Within HSE, Hf2PdN (space group Cmcm) is found to have a DOS within ~0.2 eV of EF of 0.516 states/eV per atom.